Simulation summary

At the r²SCAN level, Co3AlNi4 in P2/m (on the lattice of Co3CuNi4) shows a magnetization M of 0.9 μB/atom.
At the PBEsol+D3(BJ) level, C30H15IN9 in P1 shows a magnetization M of 0.0 μB/atom.
According to WC, Hf2FeCo6 in C2/m (biaxially strained by +3% in the (010) plane) has a magnetization M of 0.9 μB/atom.
At the LDA level, LaCoAs in I41md (with the lattice vectors of LaPtAs) shows a magnetization M of 0.2 μB/atom.
According to optPBE-vdW, Ta5WFe4 in P4/mmm (at 3 GPa) has a magnetization M of 0.3 μB/atom.
At the WC level, MnTiVSe4 in Cm (magnetic configuration: parallel) shows a magnetization M of 0.5 μB/atom.
At the optB86b-vdW+SOC level, V6Pt7 in R-3m shows a magnetization M of 0.3 μB/atom.
At the HSE level, TaVPt2Se8 in P-1 shows a magnetization M of 0.2 μB/atom.